DFT results

* In2GaAl3N6 (space group Cm), -1.6% uniaxial strain along [010]: PBE0@PBE computed E_g 3.27 eV